First-principles data

According to mTASK, the (100) surface of Si2GeSn in Fmm2 (12.1 Å film, hydrogen-capped) has an ionisation energy of 4.58 eV.
At the r2SCAN+rVV10 level, the (101) surface plane of tetragonal Fe₂Ge in I4/mmm, no. 139 (film thickness 11.3 Å) shows a total magnetic moment per atom of 1.77 μ_B/atom.
At the HSE06 level, a Mg-for-Na substitution (site 1 of 2) in rhombohedral Cl₆KLaNa₂ in R3, no. 146 (substitution level 1/6) shows a calculated largest gap near EF of 5.537 eV, a calculated energy gap between occupied and unoccupied states of 0.890 eV, a net spin magnetisation per cell of 1 Bohr magnetons and a largest single-site spin moment (m_max) of 0.427 Bohr magnetons.
At the PBEsol+U level, the (112̄0) surface plane of rhombohedral CoHO₂ in R3̄m, no. 166 (film thickness 11.4 Å) shows a total magnetic moment per atom of 0.88 μ_B/atom.